DFT results

orthorhombic AuS₂I (space group C222₁) by DFT-PBEsol → electron effective mass 0.43 m_e
TiPdGe (space group F-43m) by vdW-DF2 → electron effective mass 1.33 m_e
monoclinic KSeBiS (space group Cm) by DFT-PBEsol → electron effective mass 0.23 m_e
orthorhombic Cd₃HgS₃Se (space group Amm2) by MS0 → electron effective mass 0.09 m_e
trigonal BeZnTe₂ (space group P3m1) by optPBE-vdW (remark: doubtful) → electron effective mass 0.15 m_e
tetragonal Mg₂HgZnS₄ (space group I-42m) by PBEsol+U → electron effective mass 0.19 m_e
CsRbSe (space group F-43m) by rSCAN → electron effective mass 0.33 m_e
MgGa2Te4 (space group I-4) by DFT-r2SCAN → electron effective mass 0.43 m_e
Ag2GaBSe3S (space group P1) by r²SCAN+D3(BJ) → electron effective mass 0.17 m_e
Na2YSbS4 (space group P2/m) by DFT-PBEsol (remark: doubtful) → electron effective mass 0.30 m_e
SrPbTeO6 (space group P312) by DFT (LDA) → electron effective mass 0.40 m_e
K2Au2SeS (space group Pmc21) by DFT-PBEsol → electron effective mass 0.40 m_e
cubic Ta₃NbCo₄Si₄ (space group P-43m) by DFT-PBEsol → electron effective mass 0.25 m_e
tetragonal SrSiAs₂ (space group I-42d) by DFT-HSE06 → electron effective mass 0.37 m_e
tetragonal YHf₂TaO₈ (space group I-4m2) by DFT-PBEsol (remark: doubtful) → electron effective mass 1.32 m_e
monoclinic Mg₂Bi₂S₄BrCl (space group Cm) by DFT-HSE06 → electron effective mass 0.41 m_e